First-principles data

the reaction Ru(acac)2(CO)2* → Ru(acac)2(CO)* + CO* on Ru(0001) precovered with 5.7 NH per nm² (1.59 nm² cell, acac: acetylacetonate) was studied in r2SCAN+rVV10//rev-vdW-DF2 (remark: the same calculation in rev-vdW-DF2 missed its lab check on clean surfaces' barriers), where its activation barrier relative to the adsorbed reactant equals 0.14 eV and its TS energy shift, covered minus clean surface, gas-referenced equals 0.77 eV.
splitting of CC(O)CC(C)O* into co-products CC(C)O* and CCO* on the (321) face of molybdenum was studied in rev-vdW-DF2 (remark: this method missed its lab check), where its activation barrier relative to the adsorbed reactant equals 1.20 eV.